Simulation summary

| crystal | case | method | remark | result |
|---|---|---|---|---|
| gaseous CH2NO2 | - | ωB97M-V//ωB97X-D3(BJ) | not checked against measurements | adiabatic electron affinity EA_ad 2.48 eV |
| gaseous Si(tBu)Cl3 | name: (tert-butyl)trichlorosilane | r2SCAN-D4//ωB97X-D3(BJ) | this method's mean absolute error is over its lab check's limit | adiabatic electron affinity EA_ad 0.39 eV |
| gaseous Ti(tBu)Cl2 | name: (tert-butyl)dichlorotitanium | ωB97M-V//ωB97X-D3(BJ) | not checked against measurements | adiabatic electron affinity (anion optimises to a rearranged structure) 1.53 eV |
| gaseous CF3OO | name: trifluoromethylperoxyl radical | ωB97M-V//ωB97X-D3(BJ) | - | adiabatic electron affinity EA_ad 2.41 eV |